Computed values

- IrFe4 in I4/m, no. 87: PBEsol+SOC density of states within about 0.2 eV of the Fermi level 0.823 states/eV per atom, largest spin moment on one atom 2.570 μB, largest orbital moment on one atom, in size 0.094 μB
- Zn2Au2LaB in P4/mmm, no. 123, keeping the LaRh2Zn2B lattice: r2SCAN density of states within about 0.2 eV of the Fermi level 0.506 states/eV per atom, Drude plasma energy (mean over directions) 4.085 eV, Drude plasma energy (in the basal plane) 4.665 eV, Drude plasma energy (along c) 2.555 eV, resistivity times mean free path, ρλ (mean over directions) 15.92 10⁻¹⁶ Ω m², resistivity times mean free path, ρλ (in the basal plane) 12.91 10⁻¹⁶ Ω m²
- SnSe in P63mc, on the lattice of GeSe: HSE06 density of states within about 0.2 eV of the Fermi level 0.270 states/eV per atom
- GaZnTiLi in Pmmm, no. 47, keeping the MgTiZnGa lattice: AM05 density of states within about 0.2 eV of the Fermi level 0.634 states/eV per atom, mean Fermi velocity 3.472 10⁵ m/s
- PbNi5 in Cmmm, no. 65: HSE06 (remark: doubtful: it relaxed to a cell whose proportions differ from the given one's by over 8%) density of states within about 0.2 eV of the Fermi level 0.282 states/eV per atom, spin polarisation near the Fermi level -14.02 %, largest spin moment on one atom 0.972 μB
- VTa in Cmmm: PBEsol density of states within about 0.2 eV of the Fermi level 1.658 states/eV per atom, mean Fermi velocity 4.015 10⁵ m/s, Drude plasma energy (mean over directions) 7.787 eV, resistivity times mean free path, ρλ (mean over directions) 3.998 10⁻¹⁶ Ω m²
- ScCu4In in F-43m, +2.4% uniaxial strain along [001]: BLYP density of states within about 0.2 eV of the Fermi level 0.149 states/eV per atom, energy relative to the unstrained cell 2.528 meV/atom, uniaxial stress, positive in tension 2.149 GPa
- TiTe3 in P4/mmm: LDA density of states within about 0.2 eV of the Fermi level 1.088 states/eV per atom, spin polarisation near the Fermi level 65.58 %, largest spin moment on one atom 2.009 μB
- Ni3IrTi2 in R-3m, no. 166: optB88-vdW density of states within about 0.2 eV of the Fermi level 1.244 states/eV per atom
- Cu4BaAs2 in Cmmm, no. 65, P = 15 GPa: HSE06 density of states within about 0.2 eV of the Fermi level 0.246 states/eV per atom
- Zn3MgCa2 in R-3m, no. 166: HSE06 density of states within about 0.2 eV of the Fermi level 0.482 states/eV per atom
- ZrNbAl in P63/mmc: HSEsol density of states within about 0.2 eV of the Fermi level 0.318 states/eV per atom, shear modulus (Hill average) 78.44 GPa, Young's modulus (Hill average) 199.3 GPa, elastic constant C11 259.7 GPa, elastic constant C12 116.6 GPa, elastic constant C13 56.65 GPa
- Ni6SiSb in P4/mmm, no. 123: WC density of states within about 0.2 eV of the Fermi level 0.546 states/eV per atom
- Y3PdCu2 in P4/mmm: HSE06 density of states within about 0.2 eV of the Fermi level 0.591 states/eV per atom, shear modulus (Hill average) 37.73 GPa, Young's modulus (Hill average) 96.86 GPa, elastic constant C11 134.6 GPa, elastic constant C12 45.22 GPa, elastic constant C13 46.83 GPa
- WVNb in P-3m1, no. 164: BEEF-vdW density of states within about 0.2 eV of the Fermi level 1.171 states/eV per atom
- NbIrCo2 in P4/mmm, -0.8% biaxial strain in the (110) plane: PBEsol density of states within about 0.2 eV of the Fermi level 0.811 states/eV per atom, mean Fermi velocity 3.248 10⁵ m/s, Drude plasma energy (mean over directions) 4.790 eV, resistivity times mean free path, ρλ (mean over directions) 9.328 10⁻¹⁶ Ω m², energy relative to the unstrained cell 3.025 meV/atom, mean in-plane stress, positive in tension -4.752 GPa
- ZnRuZr2 in P4/mmm, no. 123: AM05 density of states within about 0.2 eV of the Fermi level 0.482 states/eV per atom
- GaInZnGeN4 in Pm, no. 6, keeping the ZnInGaSnN4 lattice: optB88-vdW density of states within about 0.2 eV of the Fermi level 0.029 states/eV per atom
- Mn2ScSi2 in I4/mmm, no. 139, keeping the DyMn2Si2 lattice: TM density of states within about 0.2 eV of the Fermi level 0.585 states/eV per atom, spin polarisation near the Fermi level -26.21 %, largest spin moment on one atom 2.059 μB
- RhCu2Al in P4/mmm: HSE06 density of states within about 0.2 eV of the Fermi level 0.180 states/eV per atom, mean Fermi velocity 8.387 10⁵ m/s
- tetragonal Heusler FeRh2Sb: LDA density of states within about 0.2 eV of the Fermi level 1.004 states/eV per atom, mean Fermi velocity 2.554 10⁵ m/s, spin polarisation near the Fermi level -61.65 %, largest spin moment on one atom 2.695 μB
- AgCoSc2 in P4/mmm, no. 123: SOGGA density of states within about 0.2 eV of the Fermi level 0.701 states/eV per atom, mean Fermi velocity 3.998 10⁵ m/s, spin polarisation near the Fermi level 2.99 %, largest spin moment on one atom 0.536 μB
- PbNiCoCd in F-43m, no. 216: HSE06 density of states within about 0.2 eV of the Fermi level 0.222 states/eV per atom, spin polarisation near the Fermi level -6.07 %, shear modulus (Hill average) 27.23 GPa, Young's modulus (Hill average) 74.18 GPa, elastic constant C11 116.8 GPa, elastic constant C12 76.16 GPa
- Al2Co in I4/mmm, no. 139, keeping the RuAl2 lattice: LDA density of states within about 0.2 eV of the Fermi level 0.559 states/eV per atom, mean Fermi velocity 2.910 10⁵ m/s
- Co2ZrGe2 in I4/mmm, -0.8% biaxial strain in the (110) plane: PBEsol density of states within about 0.2 eV of the Fermi level 0.627 states/eV per atom, energy relative to the unstrained cell 2.071 meV/atom, mean in-plane stress, positive in tension -2.929 GPa
- Zr4SiC2P in P-6m2, no. 187: MS-PBEl density of states within about 0.2 eV of the Fermi level 0.332 states/eV per atom
- Al2CuNiPt2Ti2 in P-4m2, no. 115: r2SCAN density of states within about 0.2 eV of the Fermi level 0.599 states/eV per atom, elastic constant C11 262.9 GPa, elastic constant C12 117.0 GPa, elastic constant C13 177.4 GPa, elastic constant C33 201.4 GPa, elastic constant C44 -3.03 GPa
- ZrScMg in P3m1, no. 156: r2SCAN density of states within about 0.2 eV of the Fermi level 1.052 states/eV per atom, Drude plasma energy (mean over directions) 2.572 eV, Drude plasma energy (in the basal plane) 2.885 eV, Drude plasma energy (along c) 1.791 eV, resistivity times mean free path, ρλ (mean over directions) 18.78 10⁻¹⁶ Ω m², resistivity times mean free path, ρλ (in the basal plane) 15.23 10⁻¹⁶ Ω m²
- Bi4Sn2ZnCd in I-4, no. 82, P = 4.5 GPa: r2SCAN density of states within about 0.2 eV of the Fermi level 0.044 states/eV per atom
- Pd3Zn2Al in Cmmm, on the lattice of Cu3Zn2Al: LDA density of states within about 0.2 eV of the Fermi level 0.372 states/eV per atom
- InHf2N in P63/mmc, no. 194: r2SCAN+SOC density of states within about 0.2 eV of the Fermi level 0.341 states/eV per atom
- Ti2Ta2GeSi in P4mm, no. 99, [110], [001] shear strain component = +0.75%: r2SCAN density of states within about 0.2 eV of the Fermi level 0.518 states/eV per atom, energy relative to the unstrained cell 0.219 meV/atom, shear stress 0.563 GPa